First-principles data

Task: estimate the HSE06-D3(BJ)//r2SCAN+rVV10 result for a neutral Bi atom on Si's site in Si(110):Cl (cell cross-section 1.25 nm² parallel to the surface) (remark: r2SCAN+rVV10 missed its lab check; includes the strain of a crowded layer; its electronic state is in doubt).
Answer: segregation energy, 6th atomic layer → first (top) atomic layer (negative = favourable) -0.04 eV, 6th-to-2nd-layer segregation energy, negative when segregation is favoured 0.11 eV, E(layer 3) − E(layer 6) 0.03 eV, ΔE_seg (L6 → L4), <0 favourable -0.03 eV and surface segregation energy, layer 6 to layer 1, with the Cl on the top-layer site desorbed as ½ Cl2 (negative if favorable) -0.11 eV

Q: What does HSE06-D3(BJ)//r2SCAN+rVV10 give for a neutral As atom on N's site in clean (10-10) surface of InN (cell cross-section 1.61 nm² parallel to the surface) (remark: r2SCAN+rVV10 missed its lab check)?
A: The segregation energy, 6th atomic layer → first (top) atomic layer (negative = favourable) is -2.05 eV, the 6th-to-2nd-layer segregation energy, negative when segregation is favoured is -0.40 eV, the E(layer 3) − E(layer 6) is -0.31 eV and the ΔE_seg (L6 → L4), <0 favourable is -0.03 eV.

Q: What does HSE06-D3(BJ)//r2SCAN+rVV10 give for a neutral N atom on Ge's site in Cl-covered Ge(110) (1.36 nm² cell) (remark: r2SCAN+rVV10 missed its lab check; includes a rearrangement of the surface; includes the strain of a crowded layer; its electronic state is in doubt; other bonds change too; the dopant has lost some of that site's bonds)?
A: The segregation energy, 6th atomic layer → first (top) atomic layer (negative = favourable) is -0.71 eV.

Task: estimate the HSE06-D3(BJ)//r2SCAN+rVV10 result for a neutral P atom on N's site in clean (10-10) surface of InN (cell cross-section 1.61 nm² parallel to the surface) (remark: r2SCAN+rVV10 missed its lab check).
Answer: segregation energy, 6th atomic layer → first (top) atomic layer (negative = favourable) -1.50 eV, 6th-to-2nd-layer segregation energy, negative when segregation is favoured -0.24 eV, E(layer 3) − E(layer 6) -0.22 eV and ΔE_seg (L6 → L4), <0 favourable -0.02 eV